OH-terminated amorphous SiO₂ (4.1 OH nm⁻²), reaction C2H2N3* + H* → triazole at a full inhibitor layer of 1,2,4-triazole (bound by triazole + OH* → C2H2N3* + H2O; 3.4 per nm²), 1.45 nm² surface unit cell
functional: HSE06-D3(BJ)//r2SCAN+rVV10
remark: r2SCAN+rVV10 missed its lab check on layers' densities and losses; a lower path may exist; one patch of a glass that a learned potential made; the products lie above the transition state; the slab has a lower form
activation barrier: 0.98 eV

Si(100)(2×1) with two Cl atoms per dimer (one on each Si), etch step (*Si)2(*SiCl)SiCl + H2O(g) → (*Si)2(*SiCl)Si(OH) + HCl(g) (H2O replacing Cl), 1.18 nm² supercell
functional: RPBE//r2SCAN+rVV10
remark: r2SCAN+rVV10 missed its lab check on barriers
activation barrier (from the adsorbed state): 0.94 eV
transition-state energy (relative to the separated reactants): 1.25 eV
reverse barrier (from the adsorbed products): 0.39 eV
overall barrier (largest rise from any state to a later one, desorption included): 1.25 eV